DFT results

formula; symmetry; theory; remark; formation energy [eV/atom]
LuCu4Al8; I4/mmm; rev-vdW-DF2; -; -0.3
Ti3VSi3Ge; Pm; PBEsol; doubtful: it includes the strain energy of another functional's geometry; -0.7